DFT results

Calculations on Ge₂O₈TaY (I-4m2, #119) with PBEsol yield an average high-frequency dielectric constant of 4.517, a strong-absorption edge at α = 10 × 10⁴ cm⁻¹ of 4.103 eV, a R(589 nm) of 14.50 %, a 589 nm refractive index of 2.230, a k at 589 nm of 0.000 and a 193 nm refractive index of 2.343. Calculations on CaMgO₈S₂ (P-3m1, #164) with PBEsol yield an average high-frequency dielectric constant of 2.608, a directionally averaged long-wavelength refractive index of 1.615 and an optical birefringence (extraordinary minus ordinary) of -0.045.